Calculated properties

Task: estimate the MACE-MPA-0 (machine-learned potential) result for CoPdNi2Ge4 in Pm, monoclinic.
Answer: atomic volume 14 Å3/atom